Computed values

tetragonal rutile stannic oxide (+0.75% biaxial strain in the (110) plane) was studied in r2SCAN, where its hole effective mass m_h* harmonically averaged over directions equals 1.443 mₑ, its E_strain equals 2.024 meV atom⁻¹ and its mean in-plane stress σ_∥ (positive = tensile) equals 3.950 GPa.
α-NaOH (Cmcm) (-1.5% uniaxial strain along [100]) was studied in LAK (remark: doubtful), where its hole effective mass m_h* harmonically averaged over directions equals 2.172 mₑ.
Within mBJ, tetragonal SnZrO3 (P4mm, tetragonal) is found to have a hole effective mass m_h* harmonically averaged over directions of 0.639 mₑ.
Within LDA, rhombohedral Li4AgCl5 (R-3m, rhombohedral) (-1% uniaxial strain along [11-20]) (remark: doubtful) is found to have a hole effective mass m_h* harmonically averaged over directions of 2.250 mₑ.
monoclinic Y2Sc3InN6 (Cm, monoclinic) (-3.6% biaxial strain in the (001) plane) was studied in PBE (remark: doubtful: the gap is so narrow that the bands may be inverted), where its hole effective mass m_h* harmonically averaged over directions equals 0.414 mₑ.
tetragonal HfZr2GeO8 (P-4m2, tetragonal) (at 5 GPa) was studied in PBE, where its hole effective mass m_h* harmonically averaged over directions equals 1.370 mₑ.
monoclinic YScTa2O8 (C2, monoclinic) (+2.25% shear strain between [100] and [010]) was studied in LDA, where its hole effective mass m_h* harmonically averaged over directions equals 2.030 mₑ, its E_strain equals 1.197 meV atom⁻¹ and its shear stress equals 1.537 GPa.
Within PBE+D3(BJ), LaTeCl (P63mc) is found to have a hole effective mass m_h* harmonically averaged over directions of 1.552 mₑ, a Voigt–Reuss–Hill shear modulus of 17.02 GPa, a VRH Young's modulus of 45.15 GPa, an elastic stiffness constant C11 of 61.51 GPa and an elastic stiffness constant C12 of 31.97 GPa.
MgLaScO4 (I4mm) (on the lattice of MgLaLuO4) was studied in PBE, where its hole effective mass m_h* harmonically averaged over directions equals 2.363 mₑ.
rhombohedral ScInGa2O6 (R3, rhombohedral) (R3 order with 50% unlike pairs) was studied in RPBE (remark: doubtful), where its hole effective mass m_h* harmonically averaged over directions equals 2.602 mₑ.
Within rev-vdW-DF2, rhombohedral silver metaphosphate (R3m, rhombohedral) is found to have a hole effective mass m_h* harmonically averaged over directions of 2.630 mₑ.
Within MS2, Y2O3 (R-3c) (remark: doubtful) is found to have a hole effective mass m_h* harmonically averaged over directions of 2.099 mₑ.
tetragonal Sr2ZrTiO6 (P4/mmm, tetragonal) was studied in PBE (remark: doubtful), where its hole effective mass m_h* harmonically averaged over directions equals 1.397 mₑ.
Within optB88-vdW, tetragonal Rb2TaNbO6 (P4/mmm, tetragonal) (remark: doubtful) is found to have a hole effective mass m_h* harmonically averaged over directions of 1.476 mₑ.
Within rev-vdW-DF2, monoclinic PbSnBr2I2 (Pm, monoclinic) (+1.6% biaxial strain in the (001) plane) (remark: doubtful) is found to have a hole effective mass m_h* harmonically averaged over directions of 2.039 mₑ.
Within LDA, orthorhombic Cs2Pb2Cl3Br3 (Pmmm, orthorhombic) (+2.4% uniaxial strain along [010]) is found to have a hole effective mass m_h* harmonically averaged over directions of 0.158 mₑ.
Within GLLB-SC, rhombohedral NaLiNb2O6 (R3, rhombohedral) (-2.4% biaxial strain in the (0001) plane) is found to have a hole effective mass m_h* harmonically averaged over directions of 3.037 mₑ.
Within LDA, InBN2 (P-4m2) is found to have a hole effective mass m_h* harmonically averaged over directions of 0.340 mₑ, a Voigt–Reuss–Hill shear modulus of 121.3 GPa, a VRH Young's modulus of 309.4 GPa, an elastic stiffness constant C11 of 416.1 GPa and an elastic stiffness constant C12 of 76.01 GPa.
monoclinic Cd4Se3Te (Cm, monoclinic) (+2.25% shear strain between [010] and [100]) was studied in WC, where its hole effective mass m_h* harmonically averaged over directions equals 0.129 mₑ, its E_strain equals 0.460 meV atom⁻¹ and its shear stress equals 0.230 GPa.
triclinic Bi3AsO7 (P-1, triclinic) (+0.5% biaxial strain in the (001) plane) was studied in PBE, where its hole effective mass m_h* harmonically averaged over directions equals 1.782 mₑ, its E_strain equals 0.169 meV atom⁻¹ and its mean in-plane stress σ_∥ (positive = tensile) equals 0.664 GPa.
Within PBE+D3(BJ), trigonal HfZrSnS6 (P3m1, trigonal) (-1% biaxial strain in the (0001) plane) is found to have a hole effective mass m_h* harmonically averaged over directions of 0.722 mₑ, an E_strain of 2.492 meV atom⁻¹ and a mean in-plane stress σ_∥ (positive = tensile) of -1.726 GPa.
tetragonal NaScTe2 (I4/mcm, tetragonal) (on the lattice of NaAlTe2) was studied in PBE, where its hole effective mass m_h* harmonically averaged over directions equals 0.537 mₑ.
Within GLLB-SC, β-beryllia is found to have a hole effective mass m_h* harmonically averaged over directions of 1.262 mₑ.
Within GLLB-SC, trigonal Cd3MgSe3Te (P3m1, trigonal) (+1.5% uniaxial strain along [11-20], other dimensions held) is found to have a hole effective mass m_h* harmonically averaged over directions of 0.460 mₑ.